Simulation summary

* borosilicate glass with four B to 15 Si (modelled as Si30B8O72), one CO2 molecule: transition-state theory on rev-vdW-DF2 on r²SCAN+rVV10 geometries (remark: not checked against measurements; the glass is a bond-switching model; uncertain by an order of magnitude or more; a real film may be far more permeable) median log10 gas permeability over 5 cells (mol·m⁻¹·s⁻¹·Pa⁻¹, dilute limit, 200 °C) -25.5, median log10 gas permeability over 5 cells (mol·m⁻¹·s⁻¹·Pa⁻¹, dilute limit, 400 °C) -22.6, median log10 gas permeability over 5 cells (mol·m⁻¹·s⁻¹·Pa⁻¹, dilute limit, 900 °C) -19.6
* amorphous phase of GeSe2, one Xe atom: transition-state theory on r²SCAN+rVV10 (remark: not checked against measurements; a learned potential made the glass; uncertain by an order of magnitude or more; a real film may be far more permeable; in some cells what the saddle joins is unconfirmed, or counted from a lower form of the glass, or the top is approximate, as no saddle converged) median log10 gas permeability over 5 cells (mol·m⁻¹·s⁻¹·Pa⁻¹, dilute limit, 25 °C) -35.4, median log10 gas permeability over 5 cells (mol·m⁻¹·s⁻¹·Pa⁻¹, dilute limit, 200 °C) -27.5, median log10 gas permeability over 5 cells (mol·m⁻¹·s⁻¹·Pa⁻¹, dilute limit, 400 °C) -23.5
* amorphous carbon-doped silicon oxide (SiCOH) with a methyl/Si molar ratio of unity (represented by Si22C22O33H66), one Cl2 molecule: transition-state theory on rev-vdW-DF2 on r²SCAN+rVV10 geometries (remark: not checked against measurements; the glass is a bond-switching model; for the intact gas, which may also react with the glass; uncertain by an order of magnitude or more; a real film may be far more permeable; in some cells what the saddle joins is unconfirmed, or the barrier is only a lower bound for its path, or a lower path may be missing, or one of the path's saddles is unconfirmed, so the barrier may be too low, or the top is approximate, as no saddle converged) median log10 gas permeability over 5 cells (mol·m⁻¹·s⁻¹·Pa⁻¹, dilute limit, 25 °C) -25.0, median log10 gas permeability over 5 cells (mol·m⁻¹·s⁻¹·Pa⁻¹, dilute limit, 200 °C) -21.5, median log10 gas permeability over 5 cells (mol·m⁻¹·s⁻¹·Pa⁻¹, dilute limit, 400 °C) -19.7
* Si-rich hydrogenated amorphous silicon nitride (a-SiN:H, 13 at.% H, Si52N56H16 supercell), one H2 molecule: transition-state theory on PBE0-D3(BJ) on r²SCAN+rVV10 geometries (remark: not checked against measurements; the glass is a bond-switching model; uncertain by an order of magnitude or more; a real film may be far more permeable; in some cells what the saddle joins is unconfirmed, or a lower path may be missing, or the top is approximate, as no saddle converged) median log10 gas permeability over 5 cells (mol·m⁻¹·s⁻¹·Pa⁻¹, dilute limit, 25 °C) -39.4, median log10 gas permeability over 5 cells (mol·m⁻¹·s⁻¹·Pa⁻¹, dilute limit, 200 °C) -29.8, median log10 gas permeability over 5 cells (mol·m⁻¹·s⁻¹·Pa⁻¹, dilute limit, 400 °C) -24.9
* amorphous phase of Sc2O3, one He atom: transition-state theory on rev-vdW-DF2 on r²SCAN+rVV10 geometries (remark: not checked against measurements; a learned potential made the glass; uncertain by an order of magnitude or more; a real film may be far more permeable; in some cells a lower path may be missing) median log10 gas permeability over 5 cells (mol·m⁻¹·s⁻¹·Pa⁻¹, dilute limit, 25 °C) -43.8, median log10 gas permeability over 5 cells (mol·m⁻¹·s⁻¹·Pa⁻¹, dilute limit, 200 °C) -32.6, median log10 gas permeability over 5 cells (mol·m⁻¹·s⁻¹·Pa⁻¹, dilute limit, 400 °C) -27.0
* organosilicate glass (SiCOH) with 25% of its bridges as Si-CH2-Si (Si32C16O48H32 model), one HF molecule, at one cell's bottleneck, in a ring of 8 Si, 2 C and 6 O atoms, centred 2.17 Å from the nearest atom of the undisturbed glass, closest contact H to O 1.57 Å: transition-state theory on r²SCAN+rVV10 (remark: not checked against measurements; the glass is a bond-switching model; uncertain by an order of magnitude or more; a real film may be far more permeable) decadic logarithm of the gas permeability coefficient in mol·m⁻¹·s⁻¹·Pa⁻¹ for that cell at infinite dilution and 200 °C -15.5, decadic logarithm of the gas permeability coefficient in mol·m⁻¹·s⁻¹·Pa⁻¹ for that cell at infinite dilution and 400 °C -15.4
* amorphous phase of Ga2O3, one Ar atom: transition-state theory on PBE0-D3(BJ) on r²SCAN+rVV10 geometries (remark: not checked against measurements; a learned potential made the glass; uncertain by an order of magnitude or more; a real film may be far more permeable; in some cells a lower path may be missing, or the top is approximate, as no saddle converged, or one of the path's saddles is unconfirmed, so the barrier may be too low, or what the saddle joins is unconfirmed) median log10 gas permeability over 5 cells (mol·m⁻¹·s⁻¹·Pa⁻¹, dilute limit, 25 °C) -86.3, median log10 gas permeability over 5 cells (mol·m⁻¹·s⁻¹·Pa⁻¹, dilute limit, 200 °C) -59.7, median log10 gas permeability over 5 cells (mol·m⁻¹·s⁻¹·Pa⁻¹, dilute limit, 400 °C) -46.2
* amorphous TiSi2O6, one CO2 molecule, at one cell's bottleneck, in a ring of 1 Ti, 7 Si and 8 O atoms, centred 1.98 Å from the nearest atom of the undisturbed glass, closest contact C to O 2.42 Å: transition-state theory on r²SCAN+rVV10 (remark: not checked against measurements; a learned potential made the glass; may hold only below about 10^3 Pa; for the intact gas, which may also react with the glass; uncertain by an order of magnitude or more; a real film may be far more permeable) decadic logarithm of the gas permeability coefficient in mol·m⁻¹·s⁻¹·Pa⁻¹ for that cell at infinite dilution and 25 °C -33.4